First-principles data

Calculations on Li₁₆Cu₃₂GaGe₃Si₁₂ (space group Im-3m) with GGA-PBEsol yield a mass density of 6.18 g/cc, a formation energy with respect to competing phases of 11 meV atom⁻¹ and a Fermi-level density of states of 0.25 per eV per atom. Calculations on ZnIn₂SnN₄ (space group Cmc2₁) with r²SCAN yield a mass density of 6.72 g/cc and a cohesive energy of the solid of 3.67 eV/atom. Calculations on Na4Pd2O (space group I4/mmm) with r²SCAN yield a mass density of 4.70 g/cc, a formation energy with respect to competing phases of 110 meV atom⁻¹, a cohesive energy of the solid of 2.74 eV/atom and a Fermi-level density of states of 0.19 per eV per atom. With r2SCAN+U, we obtain for CoVO₄ (space group P4₃) a mass density of 5.16 g/cc and a formation energy with respect to competing phases of 70 meV atom⁻¹. With r²SCAN, we obtain for MoN (molybdenum mononitride) (space group P-6m2) a mass density of 9.14 g/cc, a formation energy with respect to competing phases of 48 meV atom⁻¹, a cohesive energy of the solid of 5.71 eV/atom and a Fermi-level density of states of 0.39 per eV per atom. Experimentally, MoN (phase not stated) has a density of 9180 kg/m³, or 9.18 g/cm³. With optB86b-vdW, we obtain for CuAl₅ (space group Cmcm) a mass density of 3.55 g/cc, a formation energy with respect to competing phases of 71 meV atom⁻¹ and a Fermi-level density of states of 0.36 per eV per atom. With GGA-PBEsol, we obtain for W4FeB4 (space group C2/m) a mass density of 15.12 g/cc, a formation energy with respect to competing phases of 1 meV atom⁻¹ and a Fermi-level density of states of 0.54 per eV per atom. With r²SCAN, we obtain for AgHgZnInSeS₃ (space group Pc) a mass density of 5.65 g/cc, a formation energy with respect to competing phases of 29 meV atom⁻¹ and a cohesive energy of the solid of 2.89 eV/atom.